At the rev-vdW-DF2 level, the band of the rock of CH3 bonded to Si (mixed with the motion of the slab's own bonds; 4 modes per cell) at the reacting site before the step O-H* + SiMe3(NMe2) → O-SiMe3* + HNMe2 on α-cristobalite SiO<sub>2</sub>(101) surface with 2.4 trimethylsiloxy and 2.4 OH groups per nm² (1.6 nm² cell) (remark: not checked against measurements; one of several forms of this termination; less sure, as it couples to atoms that were held) shows an infrared intensity (per cell, field normal to the surface) of 55 km/mol.